r2SCAN+rVV10 gives the band of the symmetric Si-O stretch of OH bonded to Si (one mode per cell) at the reacting site before the step O-H* + (O)2Hf(C5H5)(NMe2)* → (O)3Hf(C5H5)* + HNMe2 (earlier: HfCp(NMe2)3 binds at O-H and loses NMe2 as HNMe2, then the grafted group loses NMe2 as HNMe2 to another O-H) on amorphous SiO2 with 4.1 OH per nm² (1.5 nm² cell) (remark: such values missed their lab check in r2SCAN+rVV10; one small patch, and a learned potential made the glass) a harmonic wavenumber of 903 cm-1 and a harmonic wavenumber with D in place of H of 911 cm-1. DFT (PBEsol) predicts that the band of the N-C stretch of CH3 bonded to N (mixed with the C-C stretch of CH3 bonded to C; the lower in wavenumber of 2 such; one mode per cell) at the reacting site before the step N-Hf(NH2)(NEtMe)2* + NH3 → N-Hf(NH2)2(NEtMe)* + HNEtMe (earlier: Hf(NEtMe)4 binds at N-H and loses NEtMe as HNEtMe, then NH3 replaces the grafted group's NEtMe with NH2, releasing HNEtMe) on β-Si₃N₄(0001) (NH₂: 6.0 nm⁻², NH: 6.0 nm⁻²) (cell area 1.5 nm²) (remark: such values missed their lab check in r2SCAN+rVV10) has a harmonic wavenumber of 996 cm-1.